Computed values

crystal  system  method  remark  enthalpy change from reactants to products at 298 K [kJ mol⁻¹]  reaction Gibbs energy ΔrG at 100 °C and 1 bar [kJ mol⁻¹]  reaction Gibbs energy ΔrG at 200 °C and 1 bar [kJ mol⁻¹]  reaction Gibbs energy ΔrG at 300 °C and 1 bar [kJ mol⁻¹]  reaction Gibbs energy ΔrG at 400 °C and 1 bar [kJ mol⁻¹]
the gas-phase abstraction Co(acac)2 + CH3 → Co(CH3C(O)CHC(CH2)O)(acac) + CH4  acac: acetylacetonate  ωB97M-V//ωB97X-D3(BJ)  this method missed its lab check on transition metals' reaction enthalpies  -44.7  -42.9  -42.5  -42.1  -41.6